Crystal & Functional & Remark & Result \\
\hline
R-3m CuCrO2(01-12) on Pm-3m KMgH3(110) & r²SCAN+rVV10 & - & work of separation 0.91 J/m²; shortest distance across 1.66 Å; interface dipole 0.81 eV \\
AgAlSe2 (101) [I-42d]/PbSe (100) [Fm-3m] & r²SCAN+rVV10 & - & work of separation 0.49 J/m²; shortest distance across 2.45 Å; interface dipole 1.35 eV \\
ScAlN2 (010) [Pmc21] [wurtzite (10-10)]/SrTe (100) [Fm-3m] & r²SCAN+rVV10 & - & work of separation 0.73 J/m²; shortest distance across 2.72 Å; interface dipole -0.51 eV \\
CuZn (110)/baddeleyite-structured ZrO2 (−111) & r²SCAN+rVV10 & this method failed a lab check: a work of adhesion's change between two substrates & work of separation 0.82 J/m²; work of adhesion (at most twice the metal's surface energy) 0.82 J/m²; contact angle 120 degrees \\
Ru (0001) [P63/mmc]/Bi2Ru2O7 (111) [Fd-3m] & r²SCAN+rVV10 & - & work of separation 2.74 J/m²; shortest distance across 2.02 Å; contact potential 1.36 eV \\
I4/mmm BaO2(001) on Pnma GeSe(001) & r²SCAN+rVV10 & - & work of separation 0.44 J/m²; shortest distance across 1.68 Å; interface dipole 1.21 eV \\
Sb (0001)/YPO4 (100) & r²SCAN+rVV10 & this method failed a lab check: a work of adhesion's change between two substrates & work of separation 0.32 J/m²; work of adhesion (at most twice the metal's surface energy) 0.32 J/m²; contact angle 86 degrees \\
HfSiS (001) [P4/nmm]/CaIn2P2 (0001) [P63/mmc] & r²SCAN+rVV10 & this method failed a lab check: work of separation & work of separation 1.05 J/m² \\
Ni3S2 (10-11) [R32]/LaMg2 (100) [Fd-3m] & r²SCAN+rVV10 & - & work of separation 2.82 J/m²; shortest distance across 2.40 Å; contact potential 1.78 eV \\
Zn2SnO4 (001) [Imma] [spinel (100)]/YInO3 (10-10) [P63cm] & r²SCAN+rVV10 & - & work of separation 1.73 J/m²; shortest distance across 1.94 Å; interface dipole 0.13 eV \\
ZrTe3 (001) [P21/m]/CaIn2P2 (10-10) [P63/mmc] & r²SCAN+rVV10 & this method failed a lab check: work of separation & work of separation 0.49 J/m² \\
LaRu2 (110) [Fd-3m]/AlP (110) [F-43m] & r²SCAN+rVV10 & this method failed a lab check: work of separation & work of separation 2.45 J/m² \\
PtSn2 (111) [Fm-3m]/RbErO2 (10-14) [R-3m] & r²SCAN+rVV10 & this method failed a lab check: work of separation & work of separation 0.64 J/m² \\
Pm-3m NdZn(110) on P42/mnm ZnF2(100) & r²SCAN+rVV10 & this method failed a lab check: work of separation & work of separation 1.73 J/m² \\
P63/mmc Ti2AlC(0001) on P63/mmc BN(0001) & r²SCAN+rVV10 & this method failed a lab check: work of separation & work of separation 1.15 J/m² \\
CaSe (100) [Fm-3m]/WS2 (0001) [P63/mmc] & r²SCAN+rVV10 & - & work of separation 0.32 J/m²; shortest distance across 3.34 Å; interface dipole -0.09 eV \\
YH2 (111) [Fm-3m]/Cd2GeAs4 (100) [Pnma] & r²SCAN+rVV10 & this method failed a lab check: work of separation & work of separation 1.62 J/m² \\
CuAlSe2 (101) [I-42d]/YOF (0001) [R-3m] & r²SCAN+rVV10 & - & work of separation 0.51 J/m²; shortest distance across 1.73 Å; interface dipole 1.61 eV \\
BaAg2 (112) [Imma]/TiN (100) [Fm-3m] & r²SCAN+rVV10 & - & work of separation 0.93 J/m²; shortest distance across 2.36 Å; contact potential -0.01 eV \\
CaGeN2 (101) [I-42d]/BaCO3 (100) [Pnma] & r²SCAN+rVV10 & - & work of separation 1.26 J/m²; shortest distance across 2.32 Å; interface dipole -0.90 eV \\
R-3m Sb2Te2Se(0001) on C2/c Nb2O5(100) & r²SCAN+rVV10 & - & work of separation 0.29 J/m²; shortest distance across 3.15 Å; interface dipole -0.22 eV \\
Al (111)/C54-structured TiSi2 (001) & r²SCAN+rVV10 & - & work of separation 2.64 J/m²; work of adhesion (at most twice the metal's surface energy) 2.06 J/m²; contact angle 0 degrees; spacing 2.18 Å \\
Bi2OS2 (001) [P4/nmm]/ZnS (110) [F-43m] & r²SCAN+rVV10 & - & work of separation 0.29 J/m²; shortest distance across 2.53 Å; interface dipole -0.39 eV \\
Ti2GaN (0001) [P63/mmc]/Cr3C (010) [Pnma] & r²SCAN+rVV10 & - & work of separation 5.93 J/m²; shortest distance across 2.49 Å; contact potential 0.15 eV \\